Calculated properties

BaCuScSe3 in Cmcm, holes by r2SCAN + spin-orbit coupling (remark: The undoped crystal's own electrons and holes change the coefficient by 10 μV/K or more up to 10¹⁸ per cm³ at 900 K, and the second set's often at heavier doping and lower temperature too. Those values hang on the gap, and on giving electrons and holes the same relaxation time. r2SCAN usually makes a gap too narrow. HSE06 gives these bands a gap of 1.37 eV) => Seebeck coefficient S at T = 600 K and doping concentration 1e+18 cm⁻³ 553 μV K⁻¹, Seebeck coefficient S at T = 600 K and doping concentration 1e+19 cm⁻³ 359 μV K⁻¹, Seebeck coefficient S at T = 600 K and doping concentration 1e+20 cm⁻³ 188 μV K⁻¹, Seebeck coefficient S at T = 600 K and doping concentration 1e+21 cm⁻³ 74 μV K⁻¹
OSnSrTe in Pnma, 300 K by r2SCAN+rVV10 => cubic-to-harmonic force ratio in percent at classical thermal displacements 20, Γ_4ph as a percentage of Γ_total for heat-carrying phonons 13, wave-like tunneling share of κL in percent 12
LiNbO3-type MgTiO3 in R3c by HSE06 => ε∞ 4.35, RI 2.09, birefringence Δn 0.107, normal-incidence reflectance below the band gap 0.124, electronic dipole polarizability 6.42 Å³ per formula unit; vs observed: MgTiO3 (geikielite (hexagonal), R-3): refractive index = 2.19 (mean index)
Cu2Se2SnTe2Zn in C2 by r2SCAN+rVV10 => convex hull distance ΔE_hull 36 meV per atom, cohesive energy of the solid 3.32 eV per atom, D_calc 5.92 g/cc, heat of formation with spin-orbit effects included -0.338 eV per atom